Calculated properties

LuNiAl2 intermetallic (space group Cmcm, #63) by DFT (PBEsol) => calculated band-gap energy 0.00 eV
CBr2Te4 (space group Pna21) by HSE06 hybrid DFT => calculated band-gap energy 1.40 eV